Calculated properties

* gallium-doped ZrO2 in the polar Pca2_1 phase, Ga on 6.25% of cation sites with compensating V_O on 1.56% of O sites, epitaxially strained to the (001) plane of the polar phase at -1% biaxial strain, in its own lowest-energy orientation, single Zr30Ga2O63 SQS: r²SCAN+rVV10 mean Bader net atomic charge on gallium 2.01 e, mean Bader net atomic charge on zirconium 2.69 e, mean Bader net atomic charge on oxygen -1.34 e
* GaN with 33.3% cation-site Lu doping in the layered-hexagonal (h-BN-type) phase, layers held planar, εxx = εyy = +1% referred to the wurtzite phase's (0001) plane, one SQS realization, Ga32Lu16N48: r²SCAN+rVV10 mean Bader net atomic charge on gallium 1.65 e, mean Bader net atomic charge on lutetium 1.94 e, mean Bader net atomic charge on nitrogen -1.75 e
* layered hexagonal (held flat) GaN with Ca on 8.33% of the cation sites and Zr on 8.33% of the cation sites, clamped to the wurtzite phase's (0001) plane at -2% biaxial strain, one quasi-random Ga40Ca4Zr4N48 cell: r²SCAN+rVV10 mean Bader net atomic charge on gallium 1.65 e, mean Bader net atomic charge on calcium 1.42 e, mean Bader net atomic charge on zirconium 2.33 e, mean Bader net atomic charge on nitrogen -1.69 e
* Ca-Zr co-doped h-BN-like GaN (16.7% Ca, 16.7% Zr of cation sites), constrained to be planar, εxx = εyy = +2% referred to the wurtzite phase's (0001) plane, one SQS realization, Ga32Ca8Zr8N48: r²SCAN+rVV10 mean Bader net atomic charge on gallium 1.65 e, mean Bader net atomic charge on calcium 1.42 e, mean Bader net atomic charge on zirconium 2.30 e, mean Bader net atomic charge on nitrogen -1.72 e